Simulation summary

| Crystal | Space group | Case | measured | Method | Remark | Result |
|---|---|---|---|---|---|---|
| Ni2AuIn | I-4m2 | - | - | r²SCAN | - | volume 14 Å³ per atom |
| Ca8BiSbTe4Br2 | C222, no. 21 | - | - | BLYP+D3(BJ) | - | hole mass (harmonic mean over directions) 0.318 m_e |
| InGa2P3 | P3m1, no. 156 | cadmium atom occupying a gallium lattice site (site 3 of 4), substituted fraction x = 1/12 | - | HSE06 | doubtful: it includes the strain energy of another functional's geometry | substitution energy 1.7 eV |
| HgSiS | Pmn2_1, no. 31 | - | - | r²SCAN | - | computed band gap 0.3 eV |
| WMoGe2Si2 | P4/mmm, no. 123 | (1 1 0)-oriented surface, 6.9 Å slab | - | HSE12s+SOC | doubtful: it includes the strain energy of another functional's geometry | surface energy 2.3 J/m² |
| rhombohedral BaBiO3 | - | sodium atom occupying a bismuth lattice site (site 2 of 2), substituted fraction x = 1/8 | - | r2SCAN+D3(BJ) | - | computed widest gap near the Fermi level 0.249 eV |
| NbCr2Se6 | C2/m | neutral Se vacancy (next to 3 Cr), 27-atom cell, from the pure elements | - | r2SCAN+rVV10 | - | formation energy 1.6 eV |
| CoC4N2H4Cl2 | - | P substituting for C in a sheet, 1 in 8 | - | r²SCAN | doubtful: the run may have ended in a false, metastable or unconverged electronic or spin state | electron affinity 4.5 eV |
| Ga5P3As2 | Imm2, no. 44 | - | - | TASK | - | hole mass (harmonic mean over directions) 0.231 m_e |
| Ta3Si | I-4, no. 82 | (1 0 0)-oriented surface, 10.2 Å slab | bulk Ta3Si (A15, Pm-3n): band gap 0 eV (a metal, no gap) | HSE06 | - | computed band gap 0.0 eV |
| AgCu9 | P4/m, no. 83 | - | - | EAM (force field) | - | elastic constant C44 75.34 GPa; Poisson's ratio (Hill average) 0.357; longitudinal speed of sound in a polycrystal 4.717 km/s; transverse speed of sound in a polycrystal 2.223 km/s; elastic Debye temperature 321.6 K |
| Pb3SSe2 | C2/c, no. 15 | (0 1 0)-oriented surface, 6.4 Å slab | - | HSE06 | doubtful: it includes the strain energy of another functional's geometry | surface energy 0.6 J/m² |